First-principles data

Sc4Au3Ge (space group R-3m) by PBEsol -> formation enthalpy -0.8 eV/atom
NpCl4(110) (space group I4_1/amd), 8.7 Å film by SevenNet-0 (machine-learned potential) -> surface formation energy 0.1 J m-2
Au3Ag4In2 (space group C2/m) by LDA -> density of states within about 0.2 eV of the Fermi energy 0.299 states/eV per atom
NiCo3Al2 (space group P4/mmm) by PBEsol -> bulk modulus K 199 GPa
ordered Cd0.5Hg0.5S(110) (space group I-42d), 8.3 Å film by HISS -> E_vac − E_CBM 4.2 eV
Ga6P5As(10-10) (space group P31m), 5.8 Å film by PBEsol -> surface formation energy 0.8 J m-2
TaTe2Br2 (space group C2/m), I substituting for Te (4-fold site), 1 in 16 by LDA (remark: doubtful: it includes the strain energy of another functional's geometry) -> substitution energy -0.4 eV
ZrIrCoZn (space group F-43m), (110) surface, 4.3 Å film by HSE06 (remark: doubtful: it includes the strain energy of another functional's geometry) -> surface formation energy 2.1 J m-2
FeIn2S4 (space group I-42m), (101) surface, 4.9 Å film by LDA+SOC -> total magnetic moment per atom 0.6 Bohr magnetons per atom
MgMnAu2(110) (space group P4/mmm), 4.5 Å film by PBEsol -> maximum local spin moment 4.139 μ_B
MgAc2O4 (space group I4/mmm), N(O) center (next to 2 Mg), 1 in 20 by HSE06 -> cell parameter a 3.949 Å, cell parameter along the c axis 13.14 Å, average nearest-neighbor distance at the 2-coordinate dopant site 2.033 Å, per-atom volume change ΔV/V0 0.647 %
Ta6Fe7 (space group R-3m), (10-11) surface, 8.2 Å film by r2SCAN -> average distance from each atom to its closest neighbor 2.564 Å, height difference between the highest and lowest nuclei in the film 7.742 Å, shortest nearest-neighbor distance 2.373 Å
Fe5Ni6Cu (space group Cmmm) by PBEsol -> density of states within about 0.4 eV of the Fermi energy 0.860 states/eV per atom, electron spin polarization in an energy window around EF -37.68 %, G_VRH 98.49 GPa, VRH Young's modulus 255.2 GPa, maximum local spin moment 2.636 μ_B, Poisson's ratio (Hill) 0.296
Mg2Cu3P (space group P6_3/mmc) by r2SCAN -> cell parameter a 4.977 Å, cell parameter along the c axis 7.734 Å
Au2CuAg5 (space group I4/mmm) by AM05 -> density of states within about 0.4 eV of the Fermi energy 0.280 states/eV per atom
BaRuP(100) (space group P4/nmm), 4.0 Å film by HSE06 -> computed band-gap energy 0.0 eV
CoAuCu4Sn6(100) (space group C2/m), 18.7 Å film by PBEsol -> density of states within about 0.2 eV of the Fermi energy 0.498 states/eV per atom
BaSn2O3 (space group Pnna), Vac(Ba)^0 center, 24-atom cell, from the pure elements by r2SCAN+D3(BJ) -> formation energy 7.2 eV
trogtalite (CoSe2) by SevenNet-0 (machine-learned potential) -> formation enthalpy -0.3 eV/atom; vs measured: formation enthalpy -105.5 kJ/mol, or -0.3645 eV/atom (298.15 K, selected mean of calorimetric and electrochemical cell values)
CaIn2TiO6 (space group R3), Ti(In)^0 center (site 1 of 2), 40-atom cell by r2SCAN -> average displacement of first-nearest-neighbor atoms away from the defect site -0.160 Å, largest host-atom relaxation distance 0.241 Å
BaAu2ZnIn(100) (space group I-4m2), 6.7 Å film by vdW-DF3-opt2 -> electron work function 3.6 eV
ordered CuAl0.5In0.25Ga0.25O2 (space group C2/m) by r2SCAN+D3(BJ) (remark: doubtful: it includes the strain energy of another functional's geometry) -> formation enthalpy -1.8 eV/atom
Mg2Pd6B (space group Fm-3m) by sX-LDA -> computed band-gap energy 0.0 eV
Sr4GeSeI2 (space group P2/m), neutral Se vacancy, 32-atom cell, from the pure elements by MACE-MPA-0 (machine-learned potential) -> formation energy 4.5 eV
ordered ZnS0.5Te0.5 (space group P3m1), Vac(Te)^0 center (site 2 of 4), 48-atom cell by PBEsol -> average displacement of first-nearest-neighbor atoms away from the defect site -0.635 Å, largest host-atom relaxation distance 0.923 Å
Ba3InSb2O9 (space group P-3m1), Vac(Sb)^0 center, 45-atom cell by r2SCAN -> density of states within about 0.4 eV of the Fermi energy 0.557 states/eV per atom
Nb3Au (space group Pm-3n), Ga(Au) center, 1 in 8 by HSE06 -> density of states within about 0.4 eV of the Fermi energy 0.892 states/eV per atom
La2Ir4InGa3 (space group P-4m2), Tl substituting for In, 1 in 4 by optPBE-vdW (remark: doubtful: it includes the strain energy of another functional's geometry) -> substitution energy 1.0 eV
TaIr, (101) film, about 11 Å thick ({210} on the underlying cubic axes), with Rh for the outermost Ir by PBEsol -> density of states within about 0.2 eV of the Fermi energy 0.927 states/eV per atom
BaCu6SeTe6 (space group P2), I(Te) center (site 2 of 4), 1 in 12 by PBEsol -> substitution energy -0.5 eV
YCoC (space group P4_2/mmc), B(C) center, 1 in 8 by PBEsol+DMFT -> largest local d moment surviving at long times in the paramagnet 0.835 μ_B, largest instantaneous d-shell magnetic moment 1.580 μ_B
Au(0001) (space group R-3m), 14.3 Å film by HSE06 -> density of states within about 0.2 eV of the Fermi energy 0.264 states/eV per atom